ordered BiSbTe₁.₅S₁.₅ (space group #8) by DFT-LDA (remark: doubtful: it includes the strain energy of another functional's geometry) -> enthalpy of mixing ΔH_mix from the R3m end members BiSbTe₃ and BiSbS₃ 32.25 meV per atom